| compound | space group | case | functional | remark | result |
|---|---|---|---|---|---|
| RbK2BiI6 | R3 | Pb incorporated on the Bi sublattice, on 1 of 4 sublattice sites | r2SCAN meta-GGA | - | net magnetic moment of the simulation cell (spin only) 1 μB; largest atomic spin magnetic moment 0.116 μB |
| nine-layer rhombohedral barium ruthenate | - | Rb incorporated on the Ba sublattice (site 1 of 2), 11.1% Rb-doped | HSE06 hybrid DFT | - | density of states within about 0.4 eV of the Fermi energy 0.342 states/eV per atom |
| TaWS3Te | Cm | ultrathin sheet, number of layers: 2 | optB88-vdW | doubtful | work function Φ 5.7 eV |
| CsRb3Cu2As2 | Pm | neutral As-on-Cu antisite, 32-atom cell, from the pure elements | HSE06 hybrid DFT | doubtful: it includes the strain energy of another functional's geometry | energy of formation 0.4 eV |
| Hf5CN4 (100) | C2/m | 18.5 Å thin film | MACE-MPA-0 (machine-learned potential) | - | surface energy γ 2.5 J m-2 |
| Ba2ScAsO6 | Fm-3m | N incorporated on the O sublattice, on 1 of 24 sublattice sites | HSE06 hybrid DFT | - | energy of substitution 5.7 eV |
| MoPt4Ni3 | C2/m | Co substituting for Ni (next to 4 Mo and 8 Pt), 1 in 12 | DFT (PBEsol) | doubtful: it relaxed to a cell whose proportions differ from the given one's by over 8% | energy of substitution 0.1 eV |
| Y4CuZn2Ga (11-20) | R-3m | 9.9 Å thin film | HSE06 hybrid DFT | - | computed Eg 0.0 eV |